Calculated properties

According to HSE, the calcium tin fluoride CaSnF6 (space group Fm-3m) has a computed direct gap Eg^dir of 8.09 eV and a computed band-gap energy (incl. SOC) of 8.08 eV.
At the HSE level, aluminium nitride shows a computed direct gap Eg^dir of 5.62 eV, a density of 3.28 g/cm³ and an energy relative to competing phases of -1506 meV/atom. Measurements on it find a band gap of 6.2 eV (wurtzite, 298 K) and a density of 3.23 g/cm³ (298 K).
At the HSE level, LiYMgWO6 (space group P2_1) shows a computed direct gap Eg^dir of 5.15 eV.
At the HSE level, the sodium tin oxide Na4Sn5O12 (space group P-1) shows a computed direct gap Eg^dir of 3.26 eV, a density of 4.94 g/cm³ and an energy relative to competing phases of 69 meV/atom.
At the r2SCAN+rVV10 level, Cs2S5 (space group P212121) shows a computed direct gap Eg^dir of 1.92 eV.
At the HSE level, CuAlTe2 (space group I-42d) shows a computed direct gap Eg^dir of 2.20 eV and a computed band-gap energy (incl. SOC) of 1.99 eV. As measured, it has a band gap of 2.06 eV (approximate) and a band gap of 2.06 eV (chalcopyrite, 300 K).
According to HSE06+D3, SnSiO3 (space group R-3) has a computed direct gap Eg^dir of 3.78 eV, a density of 5.04 g/cm³ and an energy relative to competing phases of 46 meV/atom.
At the HSEsol level, the magnesium mercury telluride Mg2HgTe3 (space group Cc) shows a computed direct gap Eg^dir of 2.04 eV, a computed band-gap energy (incl. SOC) of 1.76 eV, a density of 5.25 g/cm³ and an energy relative to competing phases of 10 meV/atom.